First-principles data

- orthorhombic La2Ag4In5 (space group Immm): DFT (r2SCAN) CIELAB lightness 83, a* -2, CIE 1976 b* coordinate 8, CIELAB chroma 8
- Rb2CdSnCl6 (space group R-3): r2SCAN+rVV10 average electron effective mass 0.41 m_e
- tetragonal Bi14MoO24 (space group I4/m): DFT (r2SCAN) electron DOS mass m_de 0.68 m_e, conduction-band effective DOS at 300 K 1.4e+19 cm⁻³, spacing of the two lowest CBs 1.92 eV, hole effective mass 3.8 m_e, hole density-of-states effective mass 13 m_e, effective density of states in the valence band at 300 K 1.1e+21 cm⁻³
- orthorhombic Y2ScRuGa3Ge2 (space group Amm2): DFT (r2SCAN) mean atoms-in-molecules (AIM) charge on Y 1.63 e, mean atoms-in-molecules (AIM) charge on Sc 1.54 e, mean atoms-in-molecules (AIM) charge on Ru -1.33 e, mean atoms-in-molecules (AIM) charge on Ga -0.11 e, mean atoms-in-molecules (AIM) charge on Ge -1.56 e